Calculated properties

| Formula | Case | Method | Remark | Sole stable charge state within the InAs band gap [e] |
|---|---|---|---|---|
| arsenic occupying an indium lattice site near the interface of HfO2 on In-terminated InAs(001) | (2 As, 2 O)-coordinated site in InAs, d = 0.9 Å from interface 2, lower cation-terminated (001) face in contact with HfO2 | HSE06 hybrid DFT | one site in one model; shallow levels aren't counted | 2 |